When Be2BaN2 in I4/mcm is calculated with PBE, the net magnetic moment μ is 0.00 μB per atom. We ran HSE06 on MnLi2GeO4 in Pmn21 and found that its theoretical Eg (direct) is 3.95 eV. When the (1 1 0) face of Pt2YB2C in I4/mmm is calculated with r2SCAN, the E_surf is 1.60 J/m^2. When Be5K2H12 in P1 is calculated with HSE06, the theoretical VBM–CBM gap is 6.07 eV. We ran r²SCAN+rVV10 on TaBr2F2 in Cmce and found that its maximum on-site magnetic moment is 0.42 μB, its magnetisation μ0M is 0.00 T and its min(E_non-FM) − EFM is -33 meV per magnetic atom. When Ru2NaSi2 in I4/mmm is calculated with r2SCAN, the density is 5.70 g/cc, the ΔE vs. competing phases is 136 meV atom⁻¹, the cohesive energy Ec is 4.99 eV per atom and the total density of states (TDOS) at EF is 0.53 per eV per atom. When Be3SiO5 in Cmc21 is calculated with r2SCAN, the net magnetic moment μ is 0.00 μB per atom. When Ga3NbMg3 in R-3m is calculated with r2SCAN, the net magnetic moment μ is 0.00 μB per atom. We ran r2SCAN on Ba4Mn2Fe2O9 in C2 and found that its density is 5.83 g/cc and its cohesive energy Ec is 5.25 eV per atom. We ran r2SCAN on V5LiO8 in R-3m and found that its volume is 10.3 Å3/atom. We ran r2SCAN on RhTcSrSi2 in P4/nmm and found that its volume is 18.3 Å3/atom. We ran r2SCAN on HfZrS2 in P-6m2 (no spin) and found that its heat of formation is -1.77 eV per atom. When Tc2OsC in P3m1 is calculated with r2SCAN, the theoretical VBM–CBM gap is 0.00 eV. We ran r²SCAN+U fit to orders on MnCl2 in P2/m (transition: Curie) and found that its Weiss temperature θ from a fit to spin-configuration energies is -48 K, its magnon bandwidth W from a fit to the energies of magnetic configurations is 17 meV and its spin stiffness D (fit to magnetic orderings) is 27 meV Å². Experiment gives MnCl2 (phase not stated) a Curie-Weiss temperature of -3.3 K (perpendicular component). We ran HSE06 on BaScO2F in P4/mmm and found that its theoretical VBM–CBM gap is 4.84 eV. When Na2O2 in Cmce is calculated with PBE, the net magnetic moment μ is 0.00 μB per atom. We ran r²SCAN+U+rVV10 on rock-salt LiBr and found that its theoretical VBM–CBM gap is 5.92 eV. Experimentally, it has a band gap of 7.6 eV (NaCl structure). When α-MoGe2 is calculated with r2SCAN, the heat of formation is -0.14 eV per atom. We ran r2SCAN on WLaO3N in Ima2 and found that its volume is 16.4 Å3/atom. When Ga3Cu2Ni8Mn3 in P4/mmm is calculated with r2SCAN, the heat of formation is -0.29 eV per atom. When CeCs2O3 in Cmc21 is calculated with HSE06, the theoretical Eg (direct) is 4.05 eV. We ran r2SCAN on Gd3Si2O6Cl5 in C2/m and found that its density is 4.16 g/cc, its ΔE vs. competing phases is 2 meV atom⁻¹ and its cohesive energy Ec is 5.86 eV per atom. We ran r2SCAN on Sn2RhScLi4 in R3m and found that its volume is 17.1 Å3/atom. We ran DD-r²SCANH with spin-orbit coupling on La2PbSe4 in I-42d and found that its bandgap difference (lowest direct − fundamental, DD-r2SCANH) is 0.01 eV.